DFT results

r²SCAN run on Mn3GaC (#221) finished: interband ε2 (0.5 eV) = 41, interband ε2 (0.75 eV) = 28, interband ε2 (1 eV) = 28, interband ε2 (1.25 eV) = 21, interband ε2 (1.5 eV) = 24, interband ε2 (2 eV) = 19
r²SCAN run on Fe9ZnGe2 (#139) finished: interband ε2 (3 eV) = 15, interband ε2 (5 eV) = 7.3
r²SCAN run on Mg4InGa (P4/mmm) finished: interband ε2 (3 eV) = 14, interband ε2 (5 eV) = 2.7
r²SCAN run on PaPdSi (#156) finished: interband ε2 (0.5 eV) = 19, interband ε2 (0.75 eV) = 36, interband ε2 (1 eV) = 26, interband ε2 (1.25 eV) = 29, interband ε2 (1.5 eV) = 36, interband ε2 (2 eV) = 25
r2SCAN+rVV10 run on BiAs (Fm-3m) finished: interband ε2 (3 eV) = 2.4, interband ε2 (5 eV) = 0.51
r²SCAN run on La2Ni3GaGe4 (#115) finished: interband ε2 (3 eV) = 14, interband ε2 (5 eV) = 12
r²SCAN run on Ba2Pd3ZnSn4 (#115) finished: interband ε2 (3 eV) = 5.7, interband ε2 (5 eV) = 6.6
r²SCAN run on B19 MoRh finished: interband ε2 (0.5 eV) = 36, interband ε2 (0.75 eV) = 33, interband ε2 (1 eV) = 31, interband ε2 (1.25 eV) = 34, interband ε2 (1.5 eV) = 37, interband ε2 (2 eV) = 37
r²SCAN run on Sr2Cu3Al6 (#189) finished: interband ε2 (3 eV) = 13, interband ε2 (5 eV) = 4.0
r²SCAN run on Ca3IrSi3 (#63) finished: interband ε2 (0.5 eV) = 13, interband ε2 (0.75 eV) = 16, interband ε2 (1 eV) = 14, interband ε2 (1.25 eV) = 14, interband ε2 (1.5 eV) = 15, interband ε2 (2 eV) = 15
r²SCAN run on Rh2Ir2Cu (#164) finished: interband ε2 (3 eV) = 20, interband ε2 (5 eV) = 6.0
r²SCAN run on Y2Pd6Si (#225) finished: interband ε2 (0.5 eV) = 148, interband ε2 (0.75 eV) = 67, interband ε2 (1 eV) = 28, interband ε2 (1.25 eV) = 14, interband ε2 (1.5 eV) = 16, interband ε2 (2 eV) = 17
r²SCAN run on Y3Ni8In (R3m) finished: interband ε2 (0.5 eV) = 76, interband ε2 (0.75 eV) = 56, interband ε2 (1 eV) = 43, interband ε2 (1.25 eV) = 39, interband ε2 (1.5 eV) = 30, interband ε2 (2 eV) = 20
r²SCAN run on Sr2Pd4Sb3 (#64) finished: interband ε2 (0.5 eV) = 66, interband ε2 (0.75 eV) = 57, interband ε2 (1 eV) = 30, interband ε2 (1.25 eV) = 19, interband ε2 (1.5 eV) = 16, interband ε2 (2 eV) = 10
r²SCAN run on PtAuIn2 (#164) finished: interband ε2 (0.5 eV) = 37, interband ε2 (0.75 eV) = 20, interband ε2 (1 eV) = 18, interband ε2 (1.25 eV) = 18, interband ε2 (1.5 eV) = 15, interband ε2 (2 eV) = 10
r²SCAN run on NbVWMo (#216) finished: interband ε2 (0.5 eV) = 53, interband ε2 (0.75 eV) = 37, interband ε2 (1 eV) = 25, interband ε2 (1.25 eV) = 27, interband ε2 (1.5 eV) = 29, interband ε2 (2 eV) = 26
r²SCAN run on CsCo2S2 (#139) finished: interband ε2 (3 eV) = 1.9, interband ε2 (5 eV) = 5.6
r²SCAN run on NaGeTeO5 (C2/c) finished: interband ε2 (3 eV) = 0.25, interband ε2 (5 eV) = 1.5
r²SCAN run on LaMg6Si2 (P4/mmm) finished: interband ε2 (3 eV) = 12, interband ε2 (5 eV) = 3.2
r²SCAN run on YFe2B2C (#139) finished: interband ε2 (3 eV) = 13, interband ε2 (5 eV) = 6.6
r²SCAN run on HfVIr (Imma) finished: interband ε2 (0.5 eV) = 56, interband ε2 (0.75 eV) = 46, interband ε2 (1 eV) = 36, interband ε2 (1.25 eV) = 33, interband ε2 (1.5 eV) = 36, interband ε2 (2 eV) = 28
r²SCAN run on AgAu6Bi (P4/mmm) finished: interband ε2 (0.5 eV) = 88, interband ε2 (0.75 eV) = 72, interband ε2 (1 eV) = 62, interband ε2 (1.25 eV) = 33, interband ε2 (1.5 eV) = 27, interband ε2 (2 eV) = 15
r²SCAN run on BaAu9Bi2 (#166) finished: interband ε2 (3 eV) = 16, interband ε2 (5 eV) = 5.9
r²SCAN run on Sc6CN2S3 (#12) finished: interband ε2 (3 eV) = 5.5, interband ε2 (5 eV) = 7.2
r²SCAN run on Zn7Al6 (#166) finished: interband ε2 (3 eV) = 6.1, interband ε2 (5 eV) = 1.3
r²SCAN run on SrIn2Ga (Amm2) finished: interband ε2 (0.5 eV) = 66, interband ε2 (0.75 eV) = 54, interband ε2 (1 eV) = 46, interband ε2 (1.25 eV) = 35, interband ε2 (1.5 eV) = 26, interband ε2 (2 eV) = 30
r2SCAN+rVV10 run on Sn3AsTeS (P21/m) finished: interband ε2 (0.5 eV) = 44, interband ε2 (0.75 eV) = 11, interband ε2 (1 eV) = 6.6, interband ε2 (1.25 eV) = 8.4, interband ε2 (1.5 eV) = 15, interband ε2 (2 eV) = 18
r²SCAN run on SrCu2As2 (#129) finished: interband ε2 (3 eV) = 12, interband ε2 (5 eV) = 8.1
r²SCAN run on Sc4HfN5 (#71) finished: interband ε2 (3 eV) = 4.0, interband ε2 (5 eV) = 5.8
r2SCAN+rVV10 run on Y4BiSe2 (#63) finished: interband ε2 (3 eV) = 8.0, interband ε2 (5 eV) = 6.9
r²SCAN run on ZrMnGa2 (#123) finished: interband ε2 (0.5 eV) = 49, interband ε2 (0.75 eV) = 44, interband ε2 (1 eV) = 43, interband ε2 (1.25 eV) = 30, interband ε2 (1.5 eV) = 26, interband ε2 (2 eV) = 19
r²SCAN run on ZrNiCu (#107) finished: interband ε2 (3 eV) = 25, interband ε2 (5 eV) = 11